Calculations on an O atom (neighbours Ga at 1.91 Å (which has 5 O), In at 2.07 Å (5 O), In at 2.15 Å (7 O)) in amorphous In-Ga oxide (In:Ga = 1:2) (defect-free, quenched sample 3) with LAK ΔSCF on r²SCAN geometries (remark: not checked against measurements; a learned potential made the glass) yield a core-level O 1s binding-energy shift (relative to its element's mean in the defect-free film) of -0.88 eV.
With LAK on r²SCAN geometries, we obtain for a Ga atom (neighbours O at 1.83, 1.83 and 1.85 Å; H at 1.60 Å; nearest metal Ga at 2.69 Å; 1.6 Å from the defect) at interstitial H (charge -1; as H on metal; nearest metals Ga at 1.6 Å, Ga at 2.0 Å, Ga at 3.1 Å, Ga at 3.6 Å and Ga at 3.6 Å) in amorphous Ga2O3 (remark: such values missed their lab check; a learned potential made the glass; usually not the lowest form at this charge) a quadrupole coupling C_Q of ⁷¹Ga of 6.8 MHz and a field-gradient asymmetry η of 0.81.
Calculations on the second intermediate in the aqueous cleavage of the Ti-O bond of Ti(OH)F2-OTi(OH)3 (a cluster model of TiO2) by H2O2 (keeping its O-O bond) (3 further explicit waters, etchant at 1 mol/L, a path on which the metal first binds the new group; at this point: with the bond whole and a new group other than water on the metal) with B3LYP-D4/C-PCM yield a Ti-O distance (bond to the leaving group) of 1.885 Å.
Calculations on one impact of a neutral 50 eV Ar atom on bare Si0.5Ge0.5(100)-p(2×2) with asymmetric dimers (normal incidence, impact line 0.80 Å from a top Ge atom and 1.81 Å from another Ge atom 1.5 Å below the top, slab at 0 K) with r²SCAN+rVV10 on r²SCAN geometries (remark: not checked against measurements; not converged with the k-mesh; one trajectory, not a mean) yield a lasting energy change (of the relaxed slab and whatever left it, at rest, over the untouched slab and the free projectile) of 12.86 eV.